{"formula": "Ti2N2O", "sg": "Cmc21, No. 36", "case": "+1.5% biaxial strain in the (010) plane", "xc": "GLLB-SC", "remark": "doubtful", "hole mass (harmonic mean over directions) [m_e]": 2.369}
{"formula": "ordered Ge0.5Si2.5N4", "sg": "I-4, No. 82", "case": "+1% biaxial strain in the (110) plane", "xc": "DFT-PBEsol", "remark": "doubtful", "hole mass (harmonic mean over directions) [m_e]": 1.339}
{"formula": "Sc2Ge2Te5", "sg": "P-3m1", "case": "-0.5% biaxial strain in the (11-20) plane", "xc": "rev-vdW-DF2", "remark": "doubtful", "hole mass (harmonic mean over directions) [m_e]": 0.927}
{"formula": "InGaB2N4", "sg": "P-42m", "xc": "DFT-PBE", "hole mass (harmonic mean over directions) [m_e]": 0.472, "shear modulus (Hill average) [GPa]": 131.2, "Young's modulus (Hill average) [GPa]": 328.7, "elastic constant C11 [GPa]": 333.1, "elastic constant C12 [GPa]": 153.4}
{"formula": "CaGaGeH", "sg": "P3m1, No. 156", "xc": "DFT-PBE", "hole mass (harmonic mean over directions) [m_e]": 0.139}
{"formula": "ScPb2NbO6", "sg": "Amm2", "case": "-1.5% biaxial strain in the (001) plane, other dimensions held", "xc": "DFT-r2SCAN", "hole mass (harmonic mean over directions) [m_e]": 0.581, "energy relative to the unstrained cell [meV/atom]": 6.830, "mean in-plane stress, positive in tension [GPa]": -4.926}
{"formula": "MgGeN2", "sg": "P3m1, No. 156", "xc": "GLLB-SC", "remark": "doubtful", "hole mass (harmonic mean over directions) [m_e]": 0.864}
{"formula": "AsP4TaO10", "sg": "Pc, No. 7", "xc": "DFT-PBE", "remark": "doubtful", "hole mass (harmonic mean over directions) [m_e]": 1.873}
{"formula": "Sb2WO6", "sg": "Aea2, No. 41", "case": "-1% biaxial strain in the (010) plane", "xc": "DFT-r2SCAN", "remark": "doubtful", "hole mass (harmonic mean over directions) [m_e]": 1.764}
{"formula": "In2GaAl2P5", "sg": "Cm", "xc": "DFT-PBE", "hole mass (harmonic mean over directions) [m_e]": 0.244}
{"formula": "O3-type NaCoO2", "case": "+3% uniaxial strain along [1-100], other dimensions held", "xc": "TASK", "remark": "doubtful: the result may have an error that comes from the set-up or the analysis", "hole mass (harmonic mean over directions) [m_e]": 4.952}
{"formula": "SnBr4", "sg": "P21/c, No. 14", "case": "at 4 GPa", "xc": "rev-vdW-DF2", "hole mass (harmonic mean over directions) [m_e]": 0.729}
{"formula": "NaBiTe2", "sg": "R3m, No. 160", "xc": "DFT-PBEsol", "hole mass (harmonic mean over directions) [m_e]": 0.291}
{"formula": "Mg2SnSiN4", "sg": "I-4, No. 82", "case": "-1% biaxial strain in the (001) plane", "xc": "vdW-DF-cx", "hole mass (harmonic mean over directions) [m_e]": 1.116}
{"formula": "AlB2N3", "sg": "Cmc21", "xc": "DFT-PBE", "remark": "doubtful", "hole mass (harmonic mean over directions) [m_e]": 1.082}
{"formula": "Cs4HgCdTe2", "sg": "R-3m, No. 166", "xc": "DFT-PBE", "remark": "doubtful", "hole mass (harmonic mean over directions) [m_e]": 0.922}
{"formula": "ordered In0.5Ga0.5S", "sg": "P-6m2, No. 187", "case": "on the lattice of InGaSe2", "xc": "DFT-PBEsol", "hole mass (harmonic mean over directions) [m_e]": 0.624}
{"formula": "HfSiC2", "sg": "R3m", "xc": "DFT (LDA)", "remark": "doubtful", "hole mass (harmonic mean over directions) [m_e]": 1.098}
{"formula": "In2Ga2SSe3", "sg": "P3m1, No. 156", "case": "+1.2% biaxial strain in the (0001) plane", "xc": "PBE+D3(BJ)", "hole mass (harmonic mean over directions) [m_e]": 0.324, "energy relative to the unstrained cell [meV/atom]": 1.916, "mean in-plane stress, positive in tension [GPa]": 1.036}
{"formula": "Rb2CaH4", "sg": "I4/mmm, No. 139", "xc": "DFT-r2SCAN", "hole mass (harmonic mean over directions) [m_e]": 1.692}
{"formula": "YSc2GaN4", "sg": "R-3m, No. 166", "xc": "DFT-r2SCAN", "hole mass (harmonic mean over directions) [m_e]": 0.626, "shear modulus (Hill average) [GPa]": 104.3, "Young's modulus (Hill average) [GPa]": 266.6, "elastic constant C11 [GPa]": 366.6, "elastic constant C12 [GPa]": 135.1}
{"formula": "Rb2AgInCl6 double perovskite", "sg": "Fm-3m", "xc": "mBJ", "remark": "doubtful", "hole mass (harmonic mean over directions) [m_e]": 0.982}
{"formula": "ilmenite-type MnGeO3", "sg": "R-3, No. 148", "case": "-2% uniaxial strain along [0001]", "xc": "DFT-PBEsol", "remark": "doubtful", "hole mass (harmonic mean over directions) [m_e]": 2.319}
{"formula": "Cs4KF5", "sg": "C2/m", "xc": "DFT-PBEsol", "remark": "doubtful", "hole mass (harmonic mean over directions) [m_e]": 3.323}
{"formula": "RbAgCl2", "sg": "P-3m1", "xc": "DFT-PBE", "hole mass (harmonic mean over directions) [m_e]": 1.654}
{"formula": "hexagonal BN", "case": "+2% uniaxial strain along [11-20]", "xc": "GFN1-xTB (tight binding)", "remark": "doubtful", "hole mass (harmonic mean over directions) [m_e]": 1.270}
{"formula": "Al5PAs2Sb2", "sg": "Cm, No. 8", "case": "on the lattice of Ga5PAs2Sb2", "xc": "DFT-PBE", "hole mass (harmonic mean over directions) [m_e]": 0.330}
{"formula": "ordered AlAs0.25P0.75", "sg": "P-43m, No. 215", "xc": "DFT-PBE", "hole mass (harmonic mean over directions) [m_e]": 0.313, "shear modulus (Hill average) [GPa]": 45.20, "Young's modulus (Hill average) [GPa]": 113.8, "elastic constant C11 [GPa]": 120.0, "elastic constant C12 [GPa]": 58.05}
{"formula": "LaTaO4", "sg": "Cmc21, No. 36", "case": "-1.5% biaxial strain in the (001) plane", "xc": "DFT-PBE", "remark": "doubtful", "hole mass (harmonic mean over directions) [m_e]": 2.442}
{"formula": "ordered In0.5Ga0.5N", "sg": "P3m1, No. 156", "xc": "DFT-PBEsol", "remark": "doubtful: the gap is so narrow that the bands may be inverted", "hole mass (harmonic mean over directions) [m_e]": 0.126}
{"formula": "Mg2PBr", "sg": "P-6m2, No. 187", "xc": "DFT-PBE", "hole mass (harmonic mean over directions) [m_e]": 0.605}
{"formula": "Ga4Al2P3As3", "sg": "P3m1, No. 156", "xc": "DFT-PBE", "hole mass (harmonic mean over directions) [m_e]": 0.199, "shear modulus (Hill average) [GPa]": 43.91, "Young's modulus (Hill average) [GPa]": 109.1, "elastic constant C11 [GPa]": 135.1, "elastic constant C12 [GPa]": 44.93}